{"formula": "BeTe", "sg": "No. 216", "case": "tensile loading in the [111] direction, uniaxial stress state", "xc": "r2SCAN", "shortest Be-Te distance (among the unstrained crystal's neighbours, at the highest stress) [Å]": 2.46, "longest Be-Te distance (among the unstrained crystal's neighbours, at the highest stress) [Å]": 2.77}